First-principles data

compound & case & functional & remark & result \\
\hline
V_O defect in amorphous In-Zn oxide, In/Zn = 1/5 & sample #3 (150 atoms), Fermi level at the CBM, relative to ½O2 & HSE06 (relaxed in HSE06) & a learned potential made the glass; not checked against measurements & lowest defect formation energy over all sites, charge state 0 2.66 eV \\
V_O defect in amorphous In-Ga oxide, In/Ga = 2/1 & sample #7 (180 atoms), Fermi level at the CBM, relative to ½O2 & r²SCAN & a learned potential made the glass; not checked against measurements & lowest defect formation energy over all sites, charge state +2 1.37 eV; lowest defect formation energy over all sites, charge state 0 2.74 eV \\
an O vacancy in amorphous Ga-Zn oxide (Ga:Zn = 1:1) & 162-atom sample no. 4, Fermi level at the conduction band minimum, against ½O2 & r²SCAN & a learned potential made the glass; not checked against measurements; corrected for the glass's own relaxation & lowest defect formation energy over all sites, charge state +2 2.73 eV; lowest defect formation energy over all sites, charge state 0 2.96 eV \\
interstitial hydrogen in amorphous InGaZnO4 quenched at 3 K/ps & sample #8 (168 atoms), Fermi level at the CBM, relative to ½H2 & HSE06 & a learned potential made the glass; not checked against measurements & lowest defect formation energy over all sites, charge state +1 -0.97 eV; formation energy at the energetically preferred site for net charge -1, taking only the hydride form for the -1 state 0.63 eV \\
interstitial hydrogen in amorphous indium gallium zinc oxide (In:Ga:Zn = 1:4:1) & sample #4 (174 atoms), Fermi level at the CBM, relative to ½H2 & HSE06 & a learned potential made the glass; not checked against measurements & lowest defect formation energy over all sites, charge state +1 -0.94 eV; formation energy at the energetically preferred site for net charge -1, taking only the hydride form for the -1 state 0.71 eV; formation energy of a hydroxyl with two nearby trapped electrons at the most stable site in charge state -1 -0.27 eV \\
V_O in amorphous In-Ga-Zn-O (In:Ga:Zn = 5:1:6 at. ratio) & sample #4 (162 atoms), Fermi level at the CBM, relative to ½O2 & HSE06 (relaxed in HSE06) & a learned potential made the glass; not checked against measurements; corrected for the glass's own relaxation & lowest defect formation energy over all sites, charge state +2 2.17 eV; lowest defect formation energy over all sites, charge state 0 2.75 eV \\
amorphous In2O3 with an O vacancy & sample #4 (180 atoms), Fermi level at the CBM, relative to ½O2 & HISS & a learned potential made the glass; not checked against measurements & lowest defect formation energy over all sites, charge state +2 1.99 eV \\
interstitial hydrogen in amorphous indium gallium zinc oxide (In:Ga:Zn = 1:1:4) & sample #6 (156 atoms), Fermi level at the CBM, relative to ½H2 & HSE06 (relaxed in HSE06) & a learned potential made the glass; not checked against measurements & lowest defect formation energy over all sites, charge state +1 -0.96 eV; formation energy at the energetically preferred site for net charge -1, taking only the hydride form for the -1 state 0.61 eV; formation energy of a hydroxyl with two nearby trapped electrons at the most stable site in charge state -1 0.40 eV \\
interstitial H in amorphous In-Ga-Zn oxide (In:Ga:Zn = 5:1:3) & 168-atom sample no. 5, Fermi level at the conduction band minimum, against ½H2 & HSE06 & a learned potential made the glass; not checked against measurements; the trap may ionise in a larger cell & formation energy of a hydroxyl with two nearby trapped electrons at the most stable site in charge state -1 0.37 eV \\
V_O defect in amorphous In-Zn oxide, In/Zn = 1/1 & sample #7 (162 atoms), Fermi level at the CBM, relative to ½O2 & HISS & a learned potential made the glass; not checked against measurements & lowest defect formation energy over all sites, charge state +2 2.25 eV; lowest defect formation energy over all sites, charge state 0 2.62 eV \\
V_O defect in amorphous In-Ga oxide, In/Ga = 1/1 & sample #7 (180 atoms), Fermi level at the CBM, relative to ½O2 & HSE06 (relaxed in HSE06) & a learned potential made the glass; not checked against measurements; corrected for the glass's own relaxation & lowest defect formation energy over all sites, charge state +2 2.03 eV \\
V_O defect in amorphous Ga-Zn oxide, Ga/Zn = 5/1 & sample #8 (174 atoms), Fermi level at the CBM, relative to ½O2 & r²SCAN & a learned potential made the glass; not checked against measurements & lowest defect formation energy over all sites, charge state +2 3.04 eV; lowest defect formation energy over all sites, charge state 0 3.18 eV \\
V_O defect in amorphous Ga-Zn oxide, Ga/Zn = 2/1 & sample #1 (168 atoms), Fermi level at the CBM, relative to ½O2 & r²SCAN & a learned potential made the glass; not checked against measurements & lowest defect formation energy over all sites, charge state +2 2.82 eV; lowest defect formation energy over all sites, charge state 0 2.91 eV \\
interstitial H in amorphous In-Ga oxide (In:Ga = 1:5) & 180-atom sample no. 4, Fermi level at the conduction band minimum, against ½H2 & r²SCAN & a learned potential made the glass; not checked against measurements; includes a lasting rearrangement of the glass & formation energy of a hydroxyl with two nearby trapped electrons at the most stable site in charge state -1 0.04 eV \\
an O vacancy in amorphous In-Zn oxide (In:Zn = 2:1) & 168-atom sample no. 2, Fermi level at the conduction band minimum, against ½O2 & HISS & a learned potential made the glass; not checked against measurements & lowest defect formation energy over all sites, charge state +2 1.81 eV; lowest defect formation energy over all sites, charge state 0 2.97 eV \\
V_O in amorphous In-Ga-Zn-O (In:Ga:Zn = 3:1:1 at. ratio) & sample #4 (168 atoms), Fermi level at the CBM, relative to ½O2 & DD-PBE0 & a learned potential made the glass; not checked against measurements & lowest defect formation energy over all sites, charge state +2 2.50 eV; lowest defect formation energy over all sites, charge state 0 2.41 eV \\
interstitial hydrogen in amorphous indium gallium zinc oxide (In:Ga:Zn = 2:3:1) & sample #6 (174 atoms), Fermi level at the CBM, relative to ½H2 & HSE06 (relaxed in HSE06) & a learned potential made the glass; not checked against measurements & lowest defect formation energy over all sites, charge state +1 -0.91 eV; formation energy at the energetically preferred site for net charge -1, taking only the hydride form for the -1 state 0.30 eV \\
V_O defect in amorphous Ga-Zn oxide, Ga/Zn = 1/2 & sample #3 (156 atoms), Fermi level at the CBM, relative to ½O2 & HSE06 & a learned potential made the glass; not checked against measurements & lowest defect formation energy over all sites, charge state +2 3.43 eV; lowest defect formation energy over all sites, charge state 0 2.71 eV \\
an O vacancy in amorphous In-Ga-Zn oxide (In:Ga:Zn = 1:1:2) & 162-atom sample no. 1, Fermi level at the conduction band minimum, against ½O2 & DD-PBE0 & a learned potential made the glass; not checked against measurements & lowest defect formation energy over all sites, charge state 0 2.21 eV \\
interstitial hydrogen in amorphous indium gallium zinc oxide (In:Ga:Zn = 2:1:2) & sample #4 (161 atoms), Fermi level at the CBM, relative to ½H2 & DD-PBE0 & a learned potential made the glass; not checked against measurements; includes a lasting rearrangement of the glass & formation energy of a hydroxyl with two nearby trapped electrons at the most stable site in charge state -1 -0.29 eV \\
interstitial H in amorphous In-Ga-Zn oxide (In:Ga:Zn = 2:1:3) & 162-atom sample no. 3, Fermi level at the conduction band minimum, against ½H2 & HSE06 & a learned potential made the glass; not checked against measurements & lowest defect formation energy over all sites, charge state +1 -1.02 eV; formation energy at the energetically preferred site for net charge -1, taking only the hydride form for the -1 state 0.64 eV \\
V_O defect in amorphous In-Ga oxide, In/Ga = 3/1 & sample #4 (180 atoms), Fermi level at the CBM, relative to ½O2 & DD-PBE0 & a learned potential made the glass; not checked against measurements & lowest defect formation energy over all sites, charge state +2 2.01 eV; lowest defect formation energy over all sites, charge state 0 2.14 eV \\
interstitial hydrogen in amorphous indium gallium zinc oxide (In:Ga:Zn = 4:1:1) & sample #5 (174 atoms), Fermi level at the CBM, relative to ½H2 & HSE06 & a learned potential made the glass; not checked against measurements & formation energy at the energetically preferred site for net charge -1, taking only the hydride form for the -1 state 0.55 eV \\
interstitial hydrogen in amorphous indium gallium zinc oxide (In:Ga:Zn = 1:3:6) & sample #3 (154 atoms), Fermi level at the CBM, relative to ½H2 & HSE06 & a learned potential made the glass; not checked against measurements & lowest defect formation energy over all sites, charge state +1 -0.70 eV; formation energy at the energetically preferred site for net charge -1, taking only the hydride form for the -1 state 0.41 eV; formation energy of a hydroxyl with two nearby trapped electrons at the most stable site in charge state -1 0.47 eV \\
V_O in amorphous In-Ga-Zn-O (In:Ga:Zn = 3:1:2 at. ratio) & sample #7 (168 atoms), Fermi level at the CBM, relative to ½O2 & r²SCAN & a learned potential made the glass; not checked against measurements & lowest defect formation energy over all sites, charge state +2 1.45 eV; lowest defect formation energy over all sites, charge state 0 2.97 eV \\
interstitial hydrogen in amorphous indium gallium zinc oxide (In:Ga:Zn = 4:2:3) & mean over samples, E_F = E_c, versus ½H2 & r²SCAN & a learned potential made the glass; not checked against measurements & lowest defect formation energy over all sites, charge state +1 -1.48 eV; formation energy at the energetically preferred site for net charge -1, taking only the hydride form for the -1 state 0.74 eV \\
interstitial hydrogen in amorphous indium gallium zinc oxide (In:Ga:Zn = 2:2:1) & sample #5 (168 atoms), Fermi level at the CBM, relative to ½H2 & HISS & a learned potential made the glass; not checked against measurements & lowest defect formation energy over all sites, charge state +1 -1.01 eV; formation energy at the energetically preferred site for net charge -1, taking only the hydride form for the -1 state 0.04 eV \\
interstitial hydrogen in amorphous indium gallium zinc oxide (In:Ga:Zn = 2:1:1) & sample #8 (171 atoms), Fermi level at the CBM, relative to ½H2 & HISS & a learned potential made the glass; not checked against measurements & lowest defect formation energy over all sites, charge state +1 -1.17 eV; formation energy at the energetically preferred site for net charge -1, taking only the hydride form for the -1 state 0.52 eV \\
V_O defect in amorphous In-Zn oxide, In/Zn = 5/1 & mean over samples, E_F = E_c, versus ½O2 & HSE06 (relaxed in HSE06) & a learned potential made the glass; not checked against measurements & lowest defect formation energy over all sites, charge state +2 1.10 eV; lowest defect formation energy over all sites, charge state 0 2.25 eV \\
hydrogen interstitial (H_i) in amorphous In-Zn oxide with In:Zn = 1:2 & sample #6 (156 atoms), Fermi level at the CBM, relative to ½H2 & HISS & a learned potential made the glass; not checked against measurements & lowest defect formation energy over all sites, charge state +1 -0.88 eV; formation energy at the energetically preferred site for net charge -1, taking only the hydride form for the -1 state 0.30 eV \\
interstitial hydrogen in amorphous indium gallium zinc oxide (In:Ga:Zn = 1:3:2) & sample #2 (168 atoms), Fermi level at the CBM, relative to ½H2 & HISS & a learned potential made the glass; not checked against measurements & lowest defect formation energy over all sites, charge state +1 -0.31 eV; formation energy at the energetically preferred site for net charge -1, taking only the hydride form for the -1 state 0.34 eV \\
interstitial hydrogen in amorphous indium gallium zinc oxide (In:Ga:Zn = 1:2:1) & sample #3 (171 atoms), Fermi level at the CBM, relative to ½H2 & DD-PBE0 & a learned potential made the glass; not checked against measurements & lowest defect formation energy over all sites, charge state +1 -0.35 eV; formation energy at the energetically preferred site for net charge -1, taking only the hydride form for the -1 state 0.23 eV \\